Simulation summary

- Sr4Hf3O10 (I4/mmm, No. 139): PBE ρ 6.89 g cm⁻³, energy above the convex hull of competing phases 30 meV/atom, cohesive energy 6.58 eV per atom
- Rh2IrSb3Te3 (P2_1, No. 4): r2SCAN ρ 9.34 g cm⁻³, energy above the convex hull of competing phases 21 meV/atom, cohesive energy 4.12 eV per atom
- Ta3Re2C3 (I4/mmm, No. 139): r2SCAN ρ 16.35 g cm⁻³, energy above the convex hull of competing phases -53 meV/atom, cohesive energy 8.29 eV per atom, total density of states (TDOS) at EF 0.23 per eV per atom
- Sr2MnZrO6 (R-3, No. 148): r2SCAN ρ 5.61 g cm⁻³, energy above the convex hull of competing phases -2 meV/atom, cohesive energy 6.07 eV per atom